Computed values

Q: What does PBEsol give for tetragonal ordered AlP0.5As0.5(110) [I-42d] (9.8 Å film)?
A: The calculated minimum vertical band gap is 1.201 eV.

Task: estimate the TM result for Rb2MnF5 [P4/mmm] (remark: not the ground state).
Answer: ΔH_f -2.79 eV per atom

Q: What does SCAN+rVV10 give for an indium atom occupying a titanium lattice site (In_Ti) in cubic Laves phase TiCo2 (1 in 8)?
A: The electronic density of states near the Fermi level (within about 0.4 eV) is 1.309 states/eV per atom.

Task: estimate the PBEsol result for a neutral cadmium vacancy (V_Cd) in orthorhombic KCd2F5 [Immm] (32-atom cell).
Answer: net spin magnetic moment per cell 2 Bohr magnetons and highest spin moment of any atom 0.161 Bohr magnetons

Q: What does PBEsol give for Cs3K2NaAs2 [C2/m]?
A: The volume per atom is 45.4 Å3/atom.

Q: What does vdW-DF3-opt2 give for cubic Hf6Zr2N [Fm-3m] (remark: doubtful: it includes the strain energy of another functional's geometry)?
A: The ΔH_f is -0.41 eV per atom.

Q: What does PBEsol give for rhombohedral La3Pd2Ag [R-3c]?
A: The ΔH_f is -0.48 eV per atom.

Q: What does r2SCAN give for monoclinic In2Sn2O7 [C2/m]?
A: The conduction-band effective mass is 0.23 m_0.